DFT results

When CdCl2 (space group R-3m, No. 166) is calculated with r2SCAN, of the electrons alone, at long wavelengths, the birefringence is 0.155 and the index of refraction is 1.798. When CdCl2 (R-3m) is measured, the refractive index is 1.85 (at 589 nm, middle principal value). When La2SbCl2 (space group P-3m1, No. 164) is calculated with r2SCAN+rVV10, the signed spin polarisation of the current (majority +, minority −) is 0.0 %, the RMS Fermi velocity vF,rms is 4.09 10⁵ m/s, the lowest Drude plasma frequency in any crystal direction is 1.15 eV, the ρλ product is 27.8 10⁻¹⁶ Ω m², the resistivity times electron mean free path along the axis where the product is smallest is 19.8 10⁻¹⁶ Ω m² and the resistivity–mean free path product along the least favorable axis is 153.9 10⁻¹⁶ Ω m². We ran r2SCAN+rVV10 on CuSnTaS5 (space group P21/m) and found that its atomic volume is 20.9 A^3/atom. When B3P4N3Se2 (space group P3, No. 143) is calculated with r2SCAN with independent particles and HSE06's gap, where absorption reaches 1 per μm, the photon energy at which the absorption coefficient reaches 1 μm⁻¹ is 3.39 eV. When Rb2ThF6 (space group P-62m, No. 189) is calculated with r2SCAN, of the electrons alone, the birefringence is 0.029 and the index of refraction is 1.522. We ran r2SCAN on LuAlC (space group P-3m1, No. 164) and found that its atomic volume is 16.7 A^3/atom. When LiRaF3 (space group R-3m, No. 166) is calculated with r2SCAN+rVV10, the atomic volume is 13.3 A^3/atom. When CsYCdSe3 (space group Cmcm, No. 63) is calculated with r2SCAN with independent particles and HSE06's gap, at long wavelengths, the static birefringence Δn (IPA) is 0.126 and the static refractive index in the independent-particle approximation is 2.28. When Na3OBr (space group Pm-3m, No. 221) is calculated with r2SCAN+rVV10, the heat of formation is -1.57 eV per atom. When Ti3Mo (space group Cmcm, No. 63) is calculated with r2SCAN (remark: the magnetic order is undecided), the magnetic moment is 0.00 μB/atom. When Pt7Al (space group P4/mmm, No. 123) is calculated with linear response in PBEsol, the EPC constant λ is 0.49. We ran r2SCAN+rVV10 on ScCuAsP (space group P4/nmm) and found that its solar-weighted absorptance of a planar surface is 42 %, its localised surface plasmon Q factor (−ε1/ε2) for 1550 nm light is 0.76, its reflectance (1550 nm) is 70 % and its reflectivity difference ΔR between polarisations at λ = 1550 nm is 38 points.